{"formula": "trigonal CaMg2Sb2", "sg": "P-3m1", "case": "at 300 kelvin", "xc": "r²SCAN+rVV10", "median phonon mean free path for heat conduction [nm]": 49, "median v_g of heat-carrying phonons [km/s]": 2.3, "median lifetime of the phonons responsible for heat conduction [ps]": 19}
{"formula": "monoclinic GaAl2N3", "sg": "Cm", "xc": "r²SCAN", "remark": "signs depend on the cell's orientation", "e31 component of the piezoelectric stress tensor [C/m²]": -0.61, "e32 component of the piezoelectric stress tensor [C/m²]": 0.29, "e33 component of the piezoelectric stress tensor [C/m²]": 0.28, "e35 component of the piezoelectric stress tensor [C/m²]": 0.17}